Calculated properties

With DFT (r2SCAN), we obtain for a freestanding (110) thin film (t = 0.7 nm) of Ta (space group Im-3m, #229) (3-atomic-layer-thick film) (remark: not checked against measurements) an energy per atom relative to the bulk crystal at 0 K of 0.826 eV per atom and an excess energy per unit nominal surface area at 0 K of 2.56 J/m^2.
Calculations on a freestanding (110) thin film (t = 1.9 nm) of intermetallic RuAl (space group Pm-3m, #221) (9-atomic-layer-thick film) with PBEsol on rescaled r2SCAN geometries (remark: not checked against measurements) yield an energy per atom relative to the bulk crystal at 0 K of 0.221 eV per atom and an excess energy per unit nominal surface area at 0 K of 2.55 J/m^2.
With RPBE on rescaled r2SCAN geometries, we obtain for a freestanding [110]-oriented nanowire, 0.43 nm in diameter, of zirconium nitride (ZrN) (space group Fm-3m, #225) (wire stoichiometry Zr2N2, 4 atoms in the 1D unit cell) (remark: not checked against measurements) an energy per atom relative to the bulk crystal at 0 K of 1.418 eV per atom and an excess energy per unit nominal surface area at 0 K of 2.02 J/m^2.
Calculations on a freestanding [111]-oriented nanowire, 0.56 nm in diameter, of ruthenium silicide (RuSi) (space group Pm-3m, #221) (wire stoichiometry Ru5Si5, 10 atoms in the 1D unit cell) with DFT (r2SCAN) (remark: not checked against measurements; magnetic here, unlike the bulk, perhaps spuriously) yield an energy per atom relative to the bulk crystal at 0 K of 1.313 eV per atom and an excess energy per unit nominal surface area at 0 K of 2.37 J/m^2.
With RPBE on rescaled r2SCAN geometries, we obtain for a freestanding [100]-oriented nanowire, 0.96 nm in diameter, of intermetallic IrAl (space group Pm-3m, #221) (wire stoichiometry Al8Ir8, 16 atoms in the 1D unit cell) (remark: not checked against measurements) an energy per atom relative to the bulk crystal at 0 K of 0.750 eV per atom and an excess energy per unit nominal surface area at 0 K of 2.09 J/m^2.
Calculations on a freestanding [100]-oriented nanowire, 0.84 nm in diameter, of rhodium silicide (RhSi) (space group P213, #198) (wire stoichiometry Rh10Si10, 20 atoms in the 1D unit cell) with DFT (r2SCAN) (remark: not checked against measurements) yield an energy per atom relative to the bulk crystal at 0 K of 0.687 eV per atom and an excess energy per unit nominal surface area at 0 K of 1.79 J/m^2.
With DFT (r2SCAN), we obtain for a free-standing 3 nm thick (010) film of NiSi (space group Pnma) (18 atomic layers) (remark: not checked against measurements) an energy per atom relative to the bulk crystal at 0 K of 0.099 eV per atom and an excess energy per unit nominal surface area at 0 K of 2.01 J/m^2.
Calculations on a freestanding (110) thin film (t = 2.92 nm) of W (space group Im-3m, #229) (13-atomic-layer-thick film) with PBEsol on rescaled r2SCAN geometries (remark: not checked against measurements) yield an energy per atom relative to the bulk crystal at 0 K of 0.242 eV per atom and an excess energy per unit nominal surface area at 0 K of 3.58 J/m^2.
With RPBE on rescaled r2SCAN geometries, we obtain for a free-standing 0.48 nm diameter [100] nanowire of PtAl (space group P213) (6 atoms per repeat, as Al3Pt3) (remark: not checked against measurements; partly reconstructed from the ideal cut) an energy per atom relative to the bulk crystal at 0 K of 1.142 eV per atom and an excess energy per unit nominal surface area at 0 K of 1.46 J/m^2.
Calculations on a freestanding (001) thin film (t = 0.61 nm) of intermetallic TiAl (space group P4/mmm, #123) (3-atomic-layer film, symmetric Al termination, indexed in the four-atom cell setting) with RPBE on rescaled r2SCAN geometries (remark: not checked against measurements) yield a formation energy per atom relative to the bulk compound at 0 K (chemical potential of excess atoms taken from aluminum metal) of 0.388 eV per atom and an excess energy normalised by nominal surface area (T = 0 K, extra atoms referred to aluminum metal) of 1.15 J/m^2.
Calculations on a freestanding [100]-oriented nanowire, 0.46 nm in diameter, of Ag (space group Fm-3m, #225) (4 atoms per period) with DFT (r2SCAN) (remark: not checked against measurements) yield an energy per atom relative to the bulk crystal at 0 K of 1.190 eV per atom and an excess energy per unit nominal surface area at 0 K of 1.28 J/m^2.
With DFT (r2SCAN), we obtain for a freestanding (111) thin film (t = 2.97 nm) of cobalt silicide (CoSi2) (space group Fm-3m, #225) (29 atomic planes, both surfaces truncated at the Si plane 1.53 Å above the next Si plane) (remark: not checked against measurements) an excess energy with respect to bulk at 0 K with diamond-cubic silicon as the reference for surplus atoms of 0.108 eV per atom and a surface energy per nominal area at 0 K (excess atoms referenced to diamond-cubic Si) of 2.06 J/m^2.